## gaseous Ta(NH2)⁺, quartet, cation of: amidotantalum
ωB97M-V//ωB97X-D3(BJ) results
remark: the doublet is spin-contaminated, so the true gap may differ much; a ground state's spin is unsure
E$_{elec}$(S = 1/2) − E$_{elec}$(S = 3/2): 0.09 eV

## gas-phase dissociative ionization e⁻ + SnMeCl3 → SnCl3 + CH3⁺ + 2 e⁻
B2GP-PLYP-D3(BJ)//ωB97X-D3(BJ) results
remark: not checked against measurements
0 K thermochemical limit for the reaction: 12.63 eV

## first intermediate in the aqueous cleavage of the Si-O bond of Si(OSiH3)2(OH)-OSiH3 (a cluster model of SiO2) by water (helped by H2SO4), 3 further explicit waters, etchant at 1 mol/L, its parts already together, associative path; at this point: adduct
B3LYP-D4/C-PCM results
d(Si–O) for the bond to the leaving group: 1.748 angstrom

## Ta [Im$\bar{3}$m], under a constant hydrostatic pressure of 8 GPa, in tension along [100], other stresses relaxed, stress and strain counted from the hydrostatic state
RPBE results
σ$_{true}$ at 1% tensile strain: 1.48 GPa
σ$_{true}$ at 2.5% tensile strain: 3.69 GPa
σ$_{true}$ at 5% tensile strain: 6.97 GPa
σ$_{true}$ at 7.5% tensile strain: 9.44 GPa
σ$_{true}$ at 10% tensile strain: 11.6 GPa
σ$_{true}$ at 12.5% tensile strain: 13.3 GPa